First-principles data

Within r2SCAN, the (110) face of tetragonal scandium cobalt germanide ScCo4Ge6 (I-42m, tetragonal) (no spin) is found to have an E_surf of 1.32 J m⁻².